Simulation summary

With r2SCAN+D4, we obtain for a neutral Zn vacancy (site 8 of 8) in ordered ZnS$_{0.625}$Se$_{0.375}$ (R3m, #160) (48-atom cell) a calculated maximum gap around the Fermi energy of 1.981 eV and a calculated highest occupied to lowest unoccupied eigenvalue gap of 0.000 eV.
Calculations on a neutral N vacancy (site 1 of 5) in In8N5As3 (P3m1) (48-atom cell) with v2-sregTM yield a DOS near E$_F$ (about ±0.4 eV) of 0.148 states/eV per atom.
Calculations on a (100) slab of ordered GaP$_{0.4}$Sb$_{0.6}$ (Imm2, #44) (8.3 Å film) with PBEsol+D3(BJ) (remark: doubtful: it includes the strain energy of another functional's geometry) yield a surface energy per unit area of 0.9 J m⁻².
With r2SCAN meta-GGA, we obtain for YbPd$_2$ (Fd-3m, #227) (remark: doubtful: two programs disagree under PBEsol) an atomic volume of 18 Å³ per atom.